DFT results

1. SrCa₂PdO₅ (No. 71): r²SCAN cell volume per atom 13.4 A^3/atom
2. LaMoB4 (Pbam): r²SCAN cell volume per atom 11.6 A^3/atom
3. Ca₂PdSn₆ (No. 38): r²SCAN cell volume per atom 27.0 A^3/atom
4. BiMg₂MnO₆ (No. 146): r2SCAN+U cell volume per atom 11.0 A^3/atom
5. Ag₃OsI₂Br₆ (No. 12): r2SCAN+rVV10 cell volume per atom 28.2 A^3/atom
6. FrSnBr₃ (No. 221): r2SCAN+rVV10 cell volume per atom 38.7 A^3/atom
7. WFeRuIr (No. 47): r²SCAN cell volume per atom 13.8 A^3/atom
8. SrPtZn₂ (No. 160): r²SCAN cell volume per atom 22.5 A^3/atom
9. RbHg2UI6 (R-3): r2SCAN+U cell volume per atom 47.7 A^3/atom
10. Co3Be2Si (P-3m1): r²SCAN cell volume per atom 9.1 A^3/atom
11. CaSnGeO₅ (No. 15): r²SCAN cell volume per atom 12.9 A^3/atom
12. Ag₃Cl₄F (No. 9): r2SCAN+rVV10 cell volume per atom 21.7 A^3/atom
13. ordered Zr₀.₇₅Ti₀.₂₅Bi (No. 59): r2SCAN+rVV10 cell volume per atom 24.8 A^3/atom
14. CaNiBi₂ (No. 129): r2SCAN+rVV10 cell volume per atom 24.7 A^3/atom
15. Rb3Fe2H9 (P63/mmc): r²SCAN cell volume per atom 15.3 A^3/atom
16. ordered Ag₂In₂.₅Ga₀.₅ (No. 12): r²SCAN cell volume per atom 21.7 A^3/atom
17. Er2PoS2 (Immm): r2SCAN+rVV10 cell volume per atom 29.6 A^3/atom
18. YTa₃C₄ (No. 65): r²SCAN cell volume per atom 12.0 A^3/atom
19. NbNi₉Ge₂ (No. 123): r²SCAN cell volume per atom 11.4 A^3/atom
20. NbIrAl (No. 189): r²SCAN cell volume per atom 15.6 A^3/atom
21. CaGa₈ (No. 139): r²SCAN cell volume per atom 19.1 A^3/atom
22. PbLa₂S₄ (No. 122): r²SCAN cell volume per atom 24.5 A^3/atom
23. Y₃Zr₂NbN₆ (No. 12): r²SCAN cell volume per atom 12.9 A^3/atom
24. Pt₆Cu₅Sn (No. 65): r²SCAN cell volume per atom 14.1 A^3/atom